DFT results

| formula | case | method | remark | result |
|---|---|---|---|---|
| nitrogen at the coincidence-site-lattice interface between iridium (111) and nitrogen-terminated TiN(111) | one solute atom per 1.02 nm², matched at 16:13 surface cells, rotated by 13.9°, TiN strained by 0.8% and 0.8% | PBEsol | the same calculation in r2SCAN missed its lab check; an idealized interface, with no sites tried inside the TiN | Δ(2γ_int) per solute atom in the Rice-Wang model, solute on the TiN fracture surface (negative = embrittling) -0.84 eV |
| amorphous form of InGaZnO4 | O atom (bonded to 2 In, 1 Ga and 1 Zn; 3.95 Å from the defect) at interstitial H (charge -1; as a hydroxyl; nearest metals Ga at 2.6 Å, Zn at 2.6 Å, Zn at 2.8 Å, In at 2.9 Å and In at 3.1 Å) | r2SCAN | not checked against measurements; a learned potential made the glass; metals trap two of the electrons, and in HSE06 such forms are almost never as stable as charge +1; without the cell's charged background, about 0.2 eV higher per unit of positive charge; with the core hole its sign may differ | initial-state O 1s core-level binding energy shift relative to the O average in the defect-free film -0.53 eV; O 1s binding energy shift in the initial-state approximation, relative to the same atom without the defect -0.04 eV |
| layered hexagonal (held flat) GaN with Ca on 4.17% of the cation sites and Nb on 2.08% of the cation sites | stress-free, one quasi-random Ga45Ca2NbN48 cell | r2SCAN+rVV10 | not checked against measurements | relative energy (wurtzite phase = 0) 424.0 meV per formula unit |
| β-Si3N4(0001) with mixed NH2 (6.0 per nm²) and NH (6.0 per nm²) termination | reaction N-H* + SiMe3(NHSiMe3) → N-SiMe3* + SiMe3(NH2) (first ligand exchange), 1.50 nm² cell | RPBE//r2SCAN+rVV10 | r2SCAN+rVV10 missed its lab check on barriers | activation barrier relative to the adsorbed state 2.57 eV; transition-state energy relative to the separated reactants 2.98 eV; reverse barrier from the adsorbed products 2.43 eV; overall reaction barrier, maximum energy rise from any state to a subsequent state, including product desorption 2.98 eV |
| amorphous SiO2 with 4.1 F per nm² | C atom (in C2H4O; bonded to H, O and C, and to O of the surface) of reacted MeCHO (inserted into a surface Si-O bond), coverage 0.69 per nm² | PBEsol ΔSCF on r2SCAN+rVV10 geometries | its lab check passed, but had no case like this; one small patch, and a learned potential made the glass; the surface is metastable, as it has a lower form; other products may be lower | C 1s binding energy (referenced to the vacuum level of the adsorbate-free surface, calibrated to one measured line) 294.34 eV |
| CH3CH(CH3)NH2* → CH3C(CH3)NH2* + H* on Rh(111) | - | optB88-vdW//rev-vdW-DF2 | not checked against measurements | surface reaction energy ΔE, each adsorbate in its own cell -0.03 eV |
| a-Al2O3 (7.2 F/nm²) | C atom (bonded to 2 H and C, and to Al of the surface) of intact adsorbed AlEt3, coverage 0.90 per nm² | PBEsol ΔSCF on r2SCAN+rVV10 geometries | not checked against measurements; one small patch, and a learned potential made the glass; the surface is metastable, as it has a lower form; partly dissociated, with a bond stretched by over 18%; a bond of the surface opens | binding-energy shift ΔE_B of the C 1s level relative to C with 2 H, C and Al as neighbors in gaseous Et3Al 0.95 eV |
| H interstitial in amorphous In-Ga-Zn-O (In:Ga:Zn = 4:1:1) | 174-atom sample no. 7, Fermi level at the conduction band minimum, against ½H2 | HSE06 (relaxed in HSE06) | a learned potential made the glass; the activation energy is too high, to judge by measurements; corrected for the glass's own relaxation | E_form,min + E_mig (long-range), charge +1 -0.06 eV |